Computed values

amorphous oxide of Ga and Zn in the atomic ratio 2:1, O atom (bonded to 2 Ga and 1 Zn; 2.67 Å from the defect) at an O vacancy holding one H (charge +1; as H on metal; the missing O was bonded to 2 Ga and 1 Zn; nearest metals Ga at 2.1 Å, Zn at 2.4 Å, Ga at 2.5 Å, Ga at 2.6 Å and Zn at 3.2 Å) by LAK on r2SCAN geometries (remark: such values missed their lab check; a learned potential made the glass) -> C_Q(¹⁷O) 4.78 MHz